DFT results

K₂HfO₃ (C2/m) / DFT-r2SCAN / magnetization M: 0.00 μB per atom
spinel MgIn₂O₄ / DFT-r2SCAN / magnetization M: 0.00 μB per atom
Zr₆FeNi₂ (I4/mcm) / DFT-PBE / magnetization M: 0.00 μB per atom
Ca2Al3As3S2 (Pmn21) / DFT-r2SCAN / magnetization M: 0.00 μB per atom
SmIrAl4Si2 (P4/mmm) / DFT-PBE (remark: 4f moments left out) / magnetization M: 0.00 μB per atom
RbCdBi (P6₃/mmc) / DFT-r2SCAN / magnetization M: 0.00 μB per atom
SnClF (Pnma) / HSE06+D3 / magnetization M: 0.00 μB per atom
Tl2ThCl6 (P21/c) / DFT-PBE / magnetization M: 0.00 μB per atom
Li₆Dy₄S₉ (P3m1) / DFT-r2SCAN (remark: 4f moments left out) / magnetization M: 0.00 μB per atom
HfCoInAl₄ (P4/mmm) / DFT-r2SCAN / magnetization M: 0.00 μB per atom
Ba₄Pd₅Zn₃ (Amm2) / DFT-r2SCAN / magnetization M: 0.00 μB per atom
GdNiP (P6₃/mmc) / DFT-r2SCAN / magnetization M: 2.42 μB per atom